1. W(110), with half a layer of O in threefold hollows (2×1), reaction Hf(NMe2)4 → C8H23HfN4* + H* (by C-H scission, on the surface's metal atoms; Hf(NMe2)4 = tetrakis(dimethylamido)hafnium), 1.13 nm² cell: r²SCAN+rVV10 transition-state Bader charge of the reacting C atom 0.52 e, transition-state Bader charge of the reacting H atom -0.21 e
2. clean (0001) surface of ruthenium, reaction SiMe3(NMe2) → C5H14NSi* + H* (by C-H scission; SiMe3(NMe2) = (dimethylamino)trimethylsilane), 1.01 nm² supercell: r²SCAN+rVV10 transition-state Bader charge of the reacting C atom -0.96 e, transition-state Bader charge of the reacting H atom -0.02 e
3. bare Cu(111), reaction Hf(NEtMe)4 → C12H31HfN4* + H* (by C-H scission; Hf(NEtMe)4 = tetrakis(ethylmethylamido)hafnium), 1.48 nm² cell: r²SCAN+rVV10 transition-state Bader charge of the reacting C atom 0.56 e, transition-state Bader charge of the reacting H atom -0.22 e
4. bare Mo(110), reaction Ru(PhEt)(Et-chd) → C16H21Ru* + H* (by C-H scission; Ru(PhEt)(Et-chd) = (1-ethyl-1,4-cyclohexadiene)(ethylbenzene)ruthenium), 1.12 nm² cell: r²SCAN+rVV10 (remark: crowded by its periodic images) transition-state Bader charge of the reacting C atom -0.42 e, transition-state Bader charge of the reacting H atom -0.16 e